Q: What does rev-vdW-DF2 give for adsorbed cyclo-CCHCH(O)CHCHCH on the (321) surface of molybdenum?
A: The minimum adsorbate–surface O–Mo distance is 2.05 Å, the minimum adsorbate–surface C–Mo distance is 2.17 Å, the minimum adsorbate–surface H–Mo distance is 2.00 Å, the d(O–C) in the adsorbate is 1.51 Å, the maximum C-C bond length within the adsorbate is 1.55 Å and the d(C–H) in the adsorbate is 1.16 Å.

Task: estimate the rev-vdW-DF2 result for Hf(OMe)4 adsorbed on bare β-Mo2N(001) (coverage 0.69 per nm², intact) (remark: the surface is metastable, as it has a lower form).
Answer: shortest O-Mo bond length between adsorbate and surface 2.16 Å